First-principles data

[one-shot HSE06 on r2SCAN+rVV10 orbitals and geometries] Pca2_1 Hf₀.₅Zr₀.₅O₂ (001) slab in vacuum (6 cation layers), polar axis c, Hf and Zr in alternate planes, with 1 × (3 O replaced by 2 N) on each face per 26 Å² cell, faces named by its polarization as cut (remark: not checked against measurements; the film left that phase as it relaxed, and what it became depends on the search): area-normalized excess energy ΔE/2A (average of both faces, relative to the crystal and free NH₃ and H₂O at 0 K) = 4.549 J m⁻², total energy referenced to the monoclinic (P21/c) bulk crystal and isolated NH₃ and H₂O at T = 0 K = 1318.2 meV per cation
[r2SCAN+rVV10] unsupported (001) nanosheet comprising 2 cationic layers of t-HfO₂ (P42/nmc), indexed on a 3.6 × 3.6 × 5.2 Å cell, with 2 H2O taken up on each face per 25 Å² cell (remark: not checked against measurements; the film left that phase as it relaxed, and what it became depends on the search): slab energy in excess of the bulk crystal and free H₂O at 0 K, divided by the total area of both surfaces = -0.204 J m⁻², excess energy over the bulk monoclinic (P21/c) polymorph and free H₂O molecules at 0 K = -34.4 meV per cation
[r2SCAN on r2SCAN+rVV10 geometries] Pca2_1 ZrO₂ (101) slab in vacuum (8 cation layers), polar axis c, at -1.5% biaxial strain, bare, faces named by its polarization as cut (remark: not checked against measurements; the film left that phase as it relaxed, and what it became depends on the search): (E_slab − N·E_bulk)/(2A), with E_bulk at the same strain as the slab = 1.802 J m⁻², ΔE vs. unstrained bulk m-phase (P21/c) = 579.5 meV per cation, vacuum level of the positively polarized surface relative to the negatively polarized surface = 0.01 eV